First-principles data

crystal, case, functional, remark, result
low-density a-InGaZnO₄ model with ρ = 5.24 g·cm⁻³, "Zn atom (bonded to 4 O at 1.94 to 2.03 Å), defect-free, quenched sample 2", r2SCAN with semicore states, such values missed their lab check; a learned potential made the glass, ⁶⁷Zn C_Q 39.1 MHz
amorphous In-Ga-Zn oxide (In:Ga:Zn = 1:3:2), "Zn atom (bonded to 4 O; 3.16 Å from the defect) at interstitial H (charge -1; as a hydroxyl; nearest metals Zn at 2.4 Å, In at 2.7 Å, In at 2.8 Å, Ga at 2.8 Å and Ga at 3.0 Å)", HSE06 on r2SCAN geometries, "such values missed their lab check; a learned potential made the glass; it may ionize in a larger cell; metals trap two of the electrons, and in HSE06 such forms are almost never as stable as charge +1; the sign means little, as η is near 1", ⁶⁷Zn C_Q 20.9 MHz
amorphous In-Zn oxide (In:Zn = 1:3), "Zn atom (bonded to 4 O; to 5 O without the defect; 3.93 Å from the defect) at an O vacancy holding one H (charge -1; as H on metal; the missing O was bonded to 1 In and 3 Zn; nearest metals In at 1.4 Å, Zn at 1.8 Å, Zn at 2.1 Å, Zn at 2.7 Å and Zn at 3.3 Å)", LAK on r2SCAN geometries, "such values missed their lab check; a learned potential made the glass; it may ionize in a larger cell; metals trap two of the electrons, and in HSE06 such forms are almost never as stable as charge +1; the sign means little, as η is near 1", ⁶⁷Zn C_Q -17.3 MHz
a-InZnO (In:Zn = 1:1), "Zn atom (bonded to 4 O; 3.23 Å from the defect) at an O vacancy holding one H (charge -1; as H on metal; the missing O was bonded to 2 In and 1 Zn; nearest metals In at 1.6 Å, In at 1.8 Å, Zn at 2.3 Å, In at 3.2 Å and In at 3.3 Å)", HSE06 on r2SCAN geometries, "such values missed their lab check; a learned potential made the glass; the structure isn't a minimum in HSE06; it may ionize in a larger cell; metals trap two of the electrons, and in HSE06 such forms are almost never as stable as charge +1", ⁶⁷Zn C_Q 29.7 MHz
amorphous phase of In-Ga-Zn-O with 1:1:4 cation stoichiometry, "Zn atom (bonded to 4 O; 3.80 Å from the defect) at an O vacancy holding two H (charge 0; as two H on metals; the missing O was bonded to 2 Ga and 1 Zn; nearest metals Zn at 1.9 Å, Ga at 1.9 Å, Ga at 2.1 Å, Ga at 3.0 Å and Ga at 3.1 Å)", LAK on r2SCAN geometries, such values missed their lab check; a learned potential made the glass; includes a lasting rearrangement of the glass, ⁶⁷Zn C_Q 15.5 MHz
amorphous phase of In-Ga-Zn-O with 1:1:2 cation stoichiometry, "Zn atom (bonded to 4 O at 1.92 to 2.02 Å), defect-free, quenched sample 4", r2SCAN with semicore states, such values missed their lab check; a learned potential made the glass, ⁶⁷Zn C_Q 23.0 MHz
amorphous phase of In-Ga-Zn-O with 5:1:3 cation stoichiometry, "Zn atom (bonded to 4 O at 1.91 to 2.02 Å), defect-free, quenched sample 1", DFT-r2SCAN, such values missed their lab check; a learned potential made the glass, ⁶⁷Zn C_Q 23.7 MHz; η (EFG) 0.83
amorphous In-Zn oxide (In:Zn = 1:2), "Zn atom (bonded to 4 O; 3.86 Å from the defect) at an O vacancy (charge 0; the missing O was bonded to 2 In and 2 Zn; nearest metals In at 2.0 Å, Zn at 2.0 Å, Zn at 2.1 Å, In at 2.4 Å and Zn at 3.4 Å)", HSE06 on r2SCAN geometries, such values missed their lab check; a learned potential made the glass; it may ionize in a larger cell, ⁶⁷Zn C_Q -17.2 MHz
amorphous phase of In-Ga-Zn-O with 1:2:1 cation stoichiometry, "Zn atom (bonded to 4 O at 1.90 to 2.14 Å), defect-free, quenched sample 3", r2SCAN with semicore states, "such values missed their lab check; a learned potential made the glass; the sign means little, as η is near 1", ⁶⁷Zn C_Q -25.9 MHz
a-GaZnO (Ga:Zn = 1:2), "Zn atom (with a share of the trapped electrons; neighbours O at 2.07, 2.07 and 2.15 Å; nearest metal Ga at 2.39 Å; 3.21 Å from the defect) at an O vacancy holding one H (charge -1; as H on metal; the missing O was bonded to 2 Ga and 2 Zn; nearest metals Ga at 1.8 Å, Zn at 2.6 Å, Zn at 2.8 Å, Zn at 3.3 Å and Zn at 3.4 Å)", DFT-r2SCAN, "such values missed their lab check; a learned potential made the glass; metals trap two of the electrons, and in HSE06 such forms are almost never as stable as charge +1; includes a lasting rearrangement of the glass", ⁶⁷Zn C_Q -24.4 MHz; η (EFG) 0.49
amorphous phase of In-Ga-Zn-O with 3:1:2 cation stoichiometry, "Zn atom (bonded to 5 O at 2.01 to 2.31 Å), defect-free, quenched sample 2", DFT-r2SCAN, such values missed their lab check; a learned potential made the glass, ⁶⁷Zn C_Q 22.2 MHz; η (EFG) 0.46
a-InZnO (In:Zn = 1:5), "Zn atom (bonded to 4 O; 3.79 Å from the defect) at interstitial H (charge -1; as a hydroxyl; nearest metals Zn at 2.3 Å, Zn at 2.3 Å, In at 2.5 Å, Zn at 2.6 Å and Zn at 2.6 Å)", DFT-r2SCAN, "such values missed their lab check; a learned potential made the glass; it may ionize in a larger cell; metals trap two of the electrons, and in HSE06 such forms are almost never as stable as charge +1; includes a lasting rearrangement of the glass", ⁶⁷Zn C_Q 13.7 MHz; η (EFG) 0.35
amorphous In-Ga-Zn oxide (In:Ga:Zn = 1:3:6), "Zn atom (bonded to 4 O at 1.97 to 2.03 Å), defect-free, quenched sample 3", DFT-r2SCAN, such values missed their lab check; a learned potential made the glass, ⁶⁷Zn C_Q 16.7 MHz; η (EFG) 0.61
a-GaZnO (Ga:Zn = 1:5), "Zn atom (bonded to 4 O at 1.91 to 2.02 Å) (the 3rd highest in coupling of 3 such), defect-free, quenched sample 1", DFT-r2SCAN, such values missed their lab check; a learned potential made the glass, ⁶⁷Zn C_Q -19.8 MHz; η (EFG) 0.61
amorphous Ga-Zn oxide (Ga:Zn = 1:1), "Zn atom (bonded to 4 O; 3.68 Å from the defect) at interstitial H (charge +1; as a hydroxyl; nearest metals Ga at 2.4 Å, Ga at 2.5 Å, Ga at 2.5 Å, Zn at 2.6 Å and Zn at 2.7 Å)", HSE06 on r2SCAN geometries, such values missed their lab check; a learned potential made the glass, ⁶⁷Zn C_Q -17.3 MHz
amorphous phase of In-Ga-Zn-O with 2:1:3 cation stoichiometry, "Zn atom (bonded to 4 O at 1.92 to 2.03 Å), defect-free, quenched sample 2", r2SCAN with semicore states, such values missed their lab check; a learned potential made the glass, ⁶⁷Zn C_Q 14.8 MHz